First-principles data

Task: estimate the MS-PBEl result for Ca$_2$CdZn$_2$Te$_5$ (calcium cadmium zinc telluride) (I$\bar{4}$m2).
Answer: electron effective mass 0.18 m₀